Computed values

* MgFe₂Ir₄Al (I4₁/amd): r2SCAN net magnetic moment μ 1.1 μ_B/atom
* CuRuO₅ (P2/m): r²SCAN+rVV10 net magnetic moment μ 0.0 μ_B/atom
* Ba₂WP₃ (P-1): r2SCAN net magnetic moment μ 0.0 μ_B/atom
* TiPtCu (I4mm): r2SCAN net magnetic moment μ 0.0 μ_B/atom